Q: What does HSE06 give for H_i in a-In-Ga-O (In:Ga = 1:1) (S8 (180-atom structural model)) (remark: a learned potential made the glass; not checked against measurements; the RPA puts such levels lower in energy)?
A: The charge transition level ε(+1/-1) below the CBM using the lowest-energy site of each charge state (-1 state restricted to the hydride) is -1.11 eV and the EC − ε(+1/-1) with each charge state at its lowest-energy site is -0.99 eV.

Task: estimate the DD-PBE0 result for N occupying the oxygen site in underdense a-InGaZnO4 (ρ = 5.53 g cm⁻³) (mean of the values at the individual sites) (remark: a learned potential made the glass; not checked against measurements, and a related check on crystals missed).
Answer: (-1/+1) transition level below the conduction band 1.34 eV and (-1/+1) transition level above the valence band 2.27 eV

Q: What does DD-PBE0 give for O interstitial in amorphous In-Ga-Zn-O (In:Ga:Zn = 2:1:2) (at a site where it rests at charge 0 as a peroxide ion, with O bonded to Zn at 2.10 Å, In at 2.20 Å, In at 2.21 Å, and O bonded to In at 2.28 Å, In at 2.41 Å, In at 2.51 Å) (remark: a learned potential made the glass; not checked against measurements, and a related check on crystals missed; a single hole may be bound too weakly; one site in one model)?
A: The (-1/0) acceptor level below the conduction band is 0.60 eV, the (-2/-1) double acceptor level below the conduction band is 1.89 eV, the (-1/0) acceptor level above the valence band is 2.63 eV and the (-2/-1) double acceptor level above the valence band is 1.34 eV.

Task: estimate the DD-PBE0 result for H_i in a-Ga-Zn-O (Ga:Zn = 1:5) (averaged across samples) (remark: a learned potential made the glass; not checked against measurements).
Answer: charge transition level ε(+1/-1) below the CBM using the lowest-energy site of each charge state (-1 state restricted to the hydride) -0.11 eV

Task: estimate the HISS result for H interstitial in amorphous In-Ga-Zn-O (In:Ga:Zn = 2:1:3) (mean of the values at the individual sites) (remark: a learned potential made the glass; not checked against measurements; some of its traps are shallow in r2SCAN, and may ionise in a larger cell).
Answer: (-1/+1) transition level below the conduction band -0.48 eV and (+1/-1) charge transition level below the conduction band minimum, after any downhill hop in each charge state -0.47 eV

Q: What does HSE06 give for H_i in a-In-Zn-O (In:Zn = 5:1) (S1 (174-atom structural model)) (remark: a learned potential made the glass; not checked against measurements; the RPA puts such levels lower in energy)?
A: The charge transition level ε(+1/-1) below the CBM using the lowest-energy site of each charge state (-1 state restricted to the hydride) is -1.23 eV and the EC − ε(+1/-1) with each charge state at its lowest-energy site is -0.84 eV.

Task: estimate the HSE06 (relaxed in HSE06) result for O-site F in amorphous In-Ga mixed oxide ([In]:[Ga] = 1:5) (in place of an O atom that had two Ga neighbors at 1.87 and 1.94 Å and one In neighbor at 2.16 Å) (remark: a learned potential made the glass; not checked against measurements; one site in one model).
Answer: (-1/+1) transition level below the conduction band 0.16 eV

Task: estimate the HSE06 (relaxed in HSE06) result for the nitrogen-on-oxygen substitutional defect in amorphous indium-gallium-zinc oxide (In:Ga:Zn molar ratio of 5:1:6) (O site, original bond lengths In–O 2.03 Å, Zn–O 2.05 Å, In–O 2.09 Å, Zn–O 2.44 Å) (remark: a learned potential made the glass; not checked against measurements, and a related check on crystals missed; the RPA puts such levels lower in energy; one site in one model).
Answer: (-1/+1) transition level below the conduction band 0.33 eV

Q: What does HISS give for O-site Cl in amorphous In-Zn mixed oxide ([In]:[Zn] = 1:2) (site: O, original bond lengths: O–Zn 2.02 and 2.04 Å, O–In 2.09 and 2.16 Å) (remark: a learned potential made the glass; not checked against measurements; one site in one model)?
A: The (-1/+1) transition level below the conduction band is -0.97 eV.

Q: What does HSE06 give for N on O's site in amorphous Ga2O3 (at an O site originally bonded to Ga at 1.86 Å, Ga at 1.94 Å, Ga at 2.05 Å, Ga at 2.08 Å) (remark: a learned potential made the glass; not checked against measurements, and a related check on crystals missed; a single hole may be bound too weakly; one site in one model)?
A: The (0/+1) donor level below the conduction band is 1.10 eV, the (-1/0) acceptor level below the conduction band is 1.65 eV, the (0/+1) donor level above the valence band is 2.52 eV and the (-1/0) acceptor level above the valence band is 1.98 eV.

Q: What does DD-PBE0 give for O interstitial in amorphous In-Ga-Zn-O (In:Ga:Zn = 1:1:2) (at a site where it rests at charge 0 as a peroxide ion, with O bonded to Ga at 2.13 Å, Zn at 2.16 Å, In at 2.22 Å, and O bonded to Ga at 1.91 Å, Zn at 2.10 Å, Zn at 2.11 Å) (remark: a learned potential made the glass; not checked against measurements, and a related check on crystals missed; a single hole may be bound too weakly; one site in one model; includes a lasting rearrangement of the glass)?
A: The (-2/-1) double acceptor level below the conduction band is 1.61 eV and the (-2/-1) double acceptor level above the valence band is 1.77 eV.

Q: What does DD-PBE0 give for O-site Cl in amorphous In-Ga mixed oxide ([In]:[Ga] = 2:1) (in place of an O atom that had two Ga neighbors at 1.86 and 1.94 Å and one In neighbor at 2.26 Å) (remark: a learned potential made the glass; not checked against measurements; one site in one model; includes a lasting rearrangement of the glass)?
A: The (-1/+1) transition level below the conduction band is -0.77 eV.